Calculated properties

[PBEsol on HSE06 geometries] β-Ga2O3 (C2/m, no. 12), complex formed by substitutional In on the Ga site and an O monovacancy (In_Ga–V_O), charge state +1, S = 1/2, at the Ga site coordinated by 4 O (average distance 1.84 Å) and the O site coordinated by 3 Ga (average distance 1.91 Å), approximately Cs symmetry (remark: this charge is never the stable one): total spin-up minus spin-down population of the Ga atoms = 0.20 electrons, total spin-up minus spin-down population of the In atoms = 0.36 electrons, total spin-up minus spin-down population of the O atoms = 0.45 electrons
[DD-PBE0 on HSE06 geometries] rutile GeO2, complex formed by substitutional Ga on the Ge site and substitutional Si on the Ge site (Ga_Ge–Si_Ge), charge state 0, total spin 1/2, point group approx. Cs: total spin-up minus spin-down population of the Ga atoms = -0.01 electrons, total spin-up minus spin-down population of the Ge atoms = -0.01 electrons, total spin-up minus spin-down population of the O atoms = 1.03 electrons, total spin-up minus spin-down population of the Si atoms = -0.01 electrons
[DFT-HSE06] InGaZnO4 (P2/m, no. 10), complex formed by substitutional W on the In site and a Zn monovacancy (W_In–V_Zn), row-ordered Ga/Zn, charge state 0, S = 1/2, In site with 6 O neighbors at an average distance of 2.19 Å, approximately C1 symmetry (remark: sensitive to the k-mesh): total spin-up minus spin-down population of the Ga atoms = 0.01 electrons, total spin-up minus spin-down population of the In atoms = 0.04 electrons, total spin-up minus spin-down population of the O atoms = 0.18 electrons, total spin-up minus spin-down population of the W atoms = 0.76 electrons, total spin-up minus spin-down population of the Zn atoms = 0.01 electrons
[DFT-HSE06] wurtzite GaN, complex formed by substitutional Sc on the Ga site and a N self-interstitial (Sc_Ga–N_i), 0 charge state, S = 1/2, symmetry close to C1: total spin-up minus spin-down population of the Ga atoms = 0.07 electrons, total spin-up minus spin-down population of the N atoms = 0.94 electrons, total spin-up minus spin-down population of the Sc atoms = -0.01 electrons
[PBEsol on HSE06 geometries] B1 MgO, complex formed by substitutional Ga on the Mg site and substitutional Sc on the Mg site (Ga_Mg–Sc_Mg), charge state -1, total spin 1/2, approximate point group C2v (remark: not a gapped ground state in this method): total spin-up minus spin-down population of the Ga atoms = 0.04 electrons, total spin-up minus spin-down population of the Mg atoms = 0.22 electrons, total spin-up minus spin-down population of the O atoms = 0.26 electrons, total spin-up minus spin-down population of the Sc atoms = 0.48 electrons
[PBEsol on HSE06 geometries] zinc-blende GaP (F-43m, no. 216), substitutional Si on the P site (Si_P), charge state 0, total spin 1/2, point group approx. Cs (remark: probably depends on the cell's size; sensitive to the k-mesh): total spin-up minus spin-down population of the Ga atoms = 0.20 electrons, total spin-up minus spin-down population of the P atoms = 0.68 electrons, total spin-up minus spin-down population of the Si atoms = 0.13 electrons